DFT results

- bare C54-TiSi2(001), reaction HfI4 → HfI3* + I*, 1.57 nm² cell, gas at 10 Pa: transition-state theory on rev-vdW-DF2//r2SCAN+rVV10 (remark: this method missed its lab check on sticking probabilities; other bonds change too; the product can fall back, so it assumes a further step that takes 1 s; the saddle may be that of another motion; the slab has a lower form) log10 of the site-normalized net reaction rate in s⁻¹ at 150 °C, with competing channels neglected -2.4, log10 of the site-normalized net reaction rate in s⁻¹ at 250 °C, with competing channels neglected -1.8, log10 of the site-normalized net reaction rate in s⁻¹ at 350 °C, with competing channels neglected -1.4, log10 of the site-normalized net reaction rate in s⁻¹ at 450 °C, with competing channels neglected -1.1
- amorphous HfO2 with 6.7 OH per nm², reaction O-H* + HfCp(NMe2)3 → O-Hf(C5H5)(NMe2)2* + HNMe2 (HfCp(NMe2)3 = (cyclopentadienyl)tris(dimethylamido)hafnium) at a full inhibitor layer of 2,2,6,6-tetramethyl-3,5-heptanedione (enol) (bound by Hthd + OH* → C11H19O2* + H2O; 1.7 per nm²), 1.19 nm² cell, gas at 10 Pa: transition-state theory on ωB97M-V//r2SCAN+rVV10 (remark: not checked against measurements; from a constrained structure, not a true saddle; one patch of a glass that a learned potential made; the final products' energy is unknown; with estimated vibrations) log10 of the site-normalized net reaction rate in s⁻¹ at 150 °C, with competing channels neglected -49.0, log10 of the site-normalized net reaction rate in s⁻¹ at 250 °C, with competing channels neglected -41.0, log10 of the site-normalized net reaction rate in s⁻¹ at 350 °C, with competing channels neglected -35.6